Calculated properties

| Formula | Symmetry | experimental value | Functional | Result |
|---|---|---|---|---|
| ScY5 | P-62m, No. 189 | - | r2SCAN | net magnetization 0.25 T; DOS spin polarization at E_F -20 % |
| Nb2TeSe3 | P3m1, No. 156 | - | r2SCAN+rVV10 | net magnetization 0.14 T; DOS spin polarization at E_F -54 % |
| CoPt8Cu2 | C2/m | - | r2SCAN | net magnetization 0.25 T; DOS spin polarization at E_F -15 % |
| Cr2ScRb3Se6 | C2/m, No. 12 | - | r2SCAN+rVV10 | net magnetization 0.23 T |
| Na3LaMn3O3(AsO4)3 | P63/m | - | r2SCAN+U | net magnetization 0.42 T |
| MnCe2Li3Se6 | C2/m, No. 12 | - | r2SCAN | net magnetization 0.25 T; DOS spin polarization at E_F 100 % |
| PtLu3 | Pnma, No. 62 | - | r2SCAN | net magnetization 0.028 T; DOS spin polarization at E_F 9 % |
| Ga3PdRh4 | P4/mmm, No. 123 | - | r2SCAN | net magnetization 0.11 T; DOS spin polarization at E_F -39 % |
| La8Bi3As3 | C2 | - | r2SCAN+rVV10 | net magnetization 0.024 T; DOS spin polarization at E_F -8 % |
| Mn5CuS8 | F-43m, No. 216 | - | r2SCAN | net magnetization 0.46 T; DOS spin polarization at E_F 100 % |
| ZnNi4Mn | C2/m, No. 12 | - | r2SCAN | net magnetization 0.93 T; DOS spin polarization at E_F -43 % |
| Ni4FeNb | F-43m, No. 216 | - | r2SCAN | net magnetization 0.57 T; DOS spin polarization at E_F -64 % |
| Al3CuTi2 | R-3m, No. 166 | - | r2SCAN | net magnetization 0.23 T; DOS spin polarization at E_F -41 % |
| BaO6 | Pbca, No. 61 | - | r2SCAN | net magnetization 0.21 T; DOS spin polarization at E_F -100 % |
| CrAm3N5 | I4/mcm | - | r2SCAN | net magnetization 1.77 T; DOS spin polarization at E_F 100 % |
| VTiCrO6 | P42nm, No. 102 | - | r2SCAN+U | net magnetization 0.39 T |
| CoVB | P-62m, No. 189 | - | r2SCAN | net magnetization 0.66 T; DOS spin polarization at E_F 47 % |
| Co2FeHfB | P4/mmm, No. 123 | - | r2SCAN | net magnetization 0.29 T; DOS spin polarization at E_F 28 % |
| PuAgCl6 | R-3, No. 148 | - | r2SCAN+rVV10 | net magnetization 0.17 T |
| TiMn3Ag3S8 | R-3m, No. 166 | - | r2SCAN | net magnetization 0.51 T; DOS spin polarization at E_F 100 % |
| CeRb3Sb2Te6 | C2/m, No. 12 | - | r2SCAN+rVV10 | net magnetization 0.026 T |
| V2ZnO4 | P1, No. 1 | - | r2SCAN+U | net magnetization 0.21 T |
| VRb2IBr5 | Imm2, No. 44 | - | r2SCAN+U+rVV10 | net magnetization 0.040 T |
| Co2MnSn | P4/mmm | Co2MnSn (Fm-3m): saturation magnetisation = 0.993 T (298 K, effective magnetisation, includes small anisotropy contribution; 100 nm film, ferromagnetic resonance) | r2SCAN | net magnetization 1.12 T; DOS spin polarization at E_F 14 % |
| RhCo2Rb2S4 | Fmmm, No. 69 | - | r2SCAN | net magnetization 0.17 T |
| Sr6P3O | Cmc21, No. 36 | - | r2SCAN+rVV10 | net magnetization 0.030 T; DOS spin polarization at E_F 60 % |
| Pd3Ti2Sb | C2/m, No. 12 | - | r2SCAN | net magnetization 0.18 T; DOS spin polarization at E_F 18 % |
| Zr3RhGa3Ge2 | P-62m | - | r2SCAN | net magnetization 0.034 T; DOS spin polarization at E_F 4 % |
| Mn4TaZr | R3m, No. 160 | - | r2SCAN | net magnetization 0.58 T; DOS spin polarization at E_F 21 % |
| MnAgBaCl6 | P-31c, No. 163 | - | r2SCAN+U+rVV10 | net magnetization 0.20 T; DOS spin polarization at E_F 100 % |
| PdTi2C | R3m, No. 160 | - | r2SCAN | net magnetization 0.086 T; DOS spin polarization at E_F 29 % |
| Ta3Mo(PO4)6 | R3 | - | r2SCAN+U | net magnetization 0.072 T |